Computed values

[r2SCAN meta-GGA] RbTlCu2Ge2S6 (space group P4cc), temperature: 300: four-phonon scattering fraction for heat-carrying modes at 300 K from the Boltzmann transport equation with r2SCAN = 21.2 %, phonon mean free path at which the normalized cumulative κL reaches 0.5 (BTE with r2SCAN, T = 300 K) = 3.8 nm
[r2SCAN meta-GGA] MnGeO4 (space group Cmmm), temperature: 300: four-phonon scattering fraction for heat-carrying modes at 300 K from the Boltzmann transport equation with r2SCAN = 3.7 %, phonon mean free path at which the normalized cumulative κL reaches 0.5 (BTE with r2SCAN, T = 300 K) = 73.6 nm